DFT results

Task: estimate the PBEsol, harmonic result for K3Au3Sb2 (R-3m, no. 166).
Answer: lowest non-acoustic phonon frequency at Γ using the PBEsol functional (negative values denote imaginary modes) 37 cm-1, GGA-PBEsol frequency of the top Gamma-point phonon excluding the LO shift 191 cm-1, PBEsol frequency of the softest cell-doubling mode (negative values denote imaginary modes) 19 cm-1, PBEsol minimum phonon frequency ω_min (negative if imaginary, otherwise set to 0) 0 cm-1, ω_max (PBEsol phonons) 197 cm-1 and mean vibrational frequency calculated with the PBEsol functional 89 cm-1